{"compound": "Au_5 cluster on a 1T-PtSe₂ monolayer", "system": "most favorable lying-down configuration", "method": "r²SCAN+rVV10", "remark": "the flat form isn't level", "minimum intra-cluster Au-Au bond length [Å]": 2.65, "shortest distance to a surface Se atom [Å]": 2.48, "overall charge state of the cluster from Bader charge analysis [e]": -0.13, "Hirshfeld-partitioned net spin moment on the supported cluster [Bohr magnetons]": 0.0, "cluster–support adhesion energy, E_adh (gas-phase cluster fixed in the adsorbed geometry as reference, positive for binding) [eV]": 3.42}